Simulation summary

Task: estimate the r²SCAN result for Co at the Ni position (Co_Ni) in InNiSn (space group F-43m) (on 1 of 8 sublattice sites).
Answer: substitution energy 0.77 eV

Q: What does PET-OMat-S (machine-learned potential) give for Mn3Al2B2 (space group Cmmm)?
A: The formation energy is -0.44 eV per atom.